{"formula": "ZrV₂MnO₆", "sg": "R3", "xc": "HISS", "computed energy separation between the highest filled and lowest empty states [eV]": 3.571, "largest local spin magnetic moment μ_spin [μ_B]": 4.374}
{"formula": "MgS₂", "sg": "Pa3̄", "case": "(001) facet, film 9.1 angstroms in thickness", "xc": "HSE", "computed minimum direct band gap [eV]": 3.719}
{"formula": "TlScGeBr₆", "sg": "P312", "xc": "DFT-LDA", "average electron effective mass [m_e]": 2.67}
{"formula": "Ni₂Co₅Mn₃", "sg": "P4/mmm", "xc": "GGA-PBEsol", "remark": "not the ground state", "net spin moment [Bohr magnetons per atom]": 1.0}
{"formula": "Y5NiAu4", "sg": "P4/mmm", "case": "(101) surface, 6.9 Å film", "xc": "HSE", "workfunction [eV]": 3.3}
{"formula": "Zr3In", "case": "(0001) film, about 10 Å thick, with Al for the outermost In", "xc": "GGA-PBEsol", "workfunction [eV]": 4.0}
{"formula": "CsGaBr4", "sg": "Pnma", "case": "(100) surface, 12.2 Å film", "xc": "HSE12", "computed minimum direct band gap [eV]": 5.173}
{"formula": "Al₃CuNi", "case": "(112̄0)-oriented film, slab thickness of about 8 Å", "xc": "DFT-LDA", "workfunction [eV]": 4.3}
{"formula": "InPt₃Rh", "sg": "Cmcm", "xc": "r2SCAN+D3(BJ)-ATM", "electronic density of states near the Fermi level (within about 0.2 eV) [states/eV per atom]": 0.910}
{"formula": "Pt2SeS2Te", "sg": "P1", "xc": "HSE06+D3(BJ)", "electronic density of states near the Fermi level (within about 0.4 eV) [states/eV per atom]": 0.142}
{"formula": "AuV₂", "sg": "C2/m", "case": "(001) facet, film 11.8 angstroms in thickness", "xc": "GAM", "electronic density of states near the Fermi level (within about 0.2 eV) [states/eV per atom]": 1.132}
{"formula": "InMnCsCl₆", "sg": "P312", "case": "(112̄0) facet, film 6.5 angstroms in thickness", "xc": "optB88-vdW", "ionization potential (IP) [eV]": 6.1}